Computed values

TASK predicts that an As vacancy near the interface of pseudomorphic Al0.25Ga0.75As on GaAs(001) (3.5 Å into the GaAs from interface 1, at a site bonded to 4 Ga) (remark: one site in one model; the same calculation in HSE06 missed its lab check) has a thermodynamic charge transition level ε(+1/-1) referenced to the GaAs valence band maximum of 0.63 eV.

r2SCAN predicts that Ga_As defect near the interface between Al2O3 and As-terminated GaAs(001) (3.4 Å into the GaAs from interface 2, the lower As-terminated (001) face of GaAs against Al2O3, at a site bonded to 4 Ga) (remark: one site in one model; the same calculation in HSE06 missed its lab check) has a thermodynamic charge transition level ε(-1/-2) referenced to the GaAs valence band maximum of 0.59 eV.

HSE06 predicts that H interstitial in the interfacial region of HfO2 on Ga-terminated (001) GaAs (5.4 Å into the GaAs from interface 2, the lower cation-terminated (001) face of GaAs against HfO2, bonded to 1 As + 1 Ga at charge +1, bonded to 1 Ga at charge -1) (remark: one site in one model; its depth differs with its charge; this method missed its lab check) has a thermodynamic charge transition level ε(+1/-1) referenced to the GaAs valence band maximum of 0.82 eV, a trap level (+1/-1) below EC of GaAs of 0.43 eV, a (+1/-1) charge transition level above the a-HfO2 VBM of 3.05 eV and a (+1/-1) charge transition level below the CBM of amorphous HfO2 of 2.51 eV.